Computed values

cubic scandium oxide, neutral Sc interstitial, cell size N_atoms = 40 by PBEsol → computed widest gap near the Fermi level 3.410 eV, computed gap between filled and empty levels 0.000 eV [measured: undoped Sc2O3 (cubic, Ia-3): band gap = 6.0 eV]
ZrWC2 (11-20) surface [P-6m2], film 6.1 angstroms in thickness by PBEsol → mean distance to the nearest neighbour 2.079 Å, distance between the film's outermost nuclei 4.821 Å, shortest distance between two atoms 1.973 Å
TaMoSSe3 [P3m1], neutral vacancy on the Se sublattice (site 2 of 3), 24-atom cell, chemical potentials of the pure elements by optB88-vdW (remark: doubtful: it includes the strain energy of another functional's geometry) → formation energy 2.28 eV
ordered InSe0.75S0.25 [Pm-3m] by PET-MAD-S 1.6 (machine-learned potential) → volume 24.6 Å³ per atom
CsCl-type thallium iodide [Pm-3m] by r2SCAN → lattice constant a 4.245 Å [measured: a = 4.2 Å (cP2)]
CrTiCN (110) surface [P4/mmm], film 8.3 angstroms in thickness by MACE-MPA-0 (machine-learned potential) → surface energy 1.28 J/m²
YScAlN3 [P3m1] by PET-OMat-S (machine-learned potential) (remark: without LO-TO splitting) → highest zone-center phonon frequency 649 cm⁻¹
vanadium monoselenide (11-20) surface [P6_3/mmc], film 7.3 angstroms in thickness by PBEsol (remark: not the ground state) → net magnetic moment 1.03 μB per atom
tetragonal WSi2 [I4/mmm], (110) surface, 6.9 Å film by PBE → density of states within about 0.2 eV of the Fermi level 0.723 states/eV per atom
Co2GaAs, (001) thin film, ~9 Å thick, indexed on the ordered crystal's axes, outermost Co replaced by Ni by PBE → work function 4.57 eV
SnGeSi6O16 [Immm] by HSE06@PBE → computed band gap 5.63 eV
ordered PbS0.5Se0.5 [P3m1] by PBE+rVV10L (remark: doubtful: it includes the strain energy of another functional's geometry) → formation energy -0.44 eV per atom